DFT results

RPBE run on F diffusion along the coherent interface of Ir(111) with Ru(0001), surface cell ratio 1:1, misorientation 0°, Ru strain ε1 = 0.5%, ε2 = 0.5% (remark: the same calculation in r2SCAN missed its lab check; an idealized interface) finished: relative stability of substitutional F (energy above the lowest-energy F state there) = 0.00 eV, relative energy of the substitutional F–vacancy pair on Ir sites, referenced to the most stable F state there = 0.50 eV, ΔE(F_i) relative to the most stable F state there = 2.02 eV
PBEsol run on F diffusion along the coincidence-site-lattice interface between Ir(111) and O-terminated α-quartz SiO2(0001), 13:4 coincidence cell, rotation angle 13.9°, SiO2 strained by -0.4% and -0.4% (remark: the same calculation in r2SCAN missed its lab check; an idealized interface) finished: relative stability of substitutional F (energy above the lowest-energy F state there) = 0.55 eV, relative energy of the substitutional F–vacancy pair on Ir sites, referenced to the most stable F state there = 0.36 eV
RPBE run on F diffusion along the Cu(111)/Ru(0001) coincidence interface, surface cell ratio 13:12, misorientation 16.1°, Ru strain ε1 = -2.7%, ε2 = -2.7% (remark: the same calculation in r2SCAN missed its lab check; an idealized interface) finished: relative stability of substitutional F (energy above the lowest-energy F state there) = 0.00 eV, relative energy of the substitutional F–vacancy pair on Cu sites, referenced to the most stable F state there = 0.48 eV, ΔE(F_i) relative to the most stable F state there = 0.68 eV
PBEsol run on F migration along a Σ3 [1-10](112) symmetric tilt boundary of bcc-Mo (remark: the same calculation in r2SCAN missed its lab check) finished: relative stability of substitutional F (energy above the lowest-energy F state there) = 0.12 eV, ΔE(F_i) relative to the most stable F state there = 0.00 eV
r2SCAN run on F diffusion along the (20-21)[1-210] symmetric tilt grain boundary in hcp Ru (remark: this method missed its lab check) finished: relative stability of substitutional F (energy above the lowest-energy F state there) = 0.00 eV, relative energy of the substitutional F–vacancy pair on Ru sites, referenced to the most stable F state there = 1.13 eV, ΔE(F_i) relative to the most stable F state there = 1.33 eV
RPBE run on F interface diffusion at the Cu(111) ∥ TaN(0001) CSL interface (WC-type TaN, N termination), 4:3 coincidence cell, rotation angle 30°, TaN strained by -0.6% and -0.6% (remark: the same calculation in r2SCAN missed its lab check; an idealized interface) finished: relative stability of substitutional F (energy above the lowest-energy F state there) = 0.00 eV, relative energy of the substitutional F–vacancy pair on Cu sites, referenced to the most stable F state there = 0.08 eV